At the MACE-MPA-0 (machine-learned potential) level, a sheet of Ga6Te3SeS2 shows a mixing energy relative to isostructural Ga$_2$TeSe and Ga$_2$TeS sheets of -0.747 meV/atom.
At the LDA level, a 2D form of Ga$_6$Te$_3$Se$_2$S (remark: doubtful: it includes the strain energy of another functional's geometry) shows a mixing energy relative to isostructural Ga$_2$TeSe and Ga$_2$TeS sheets of -1.882 meV/atom.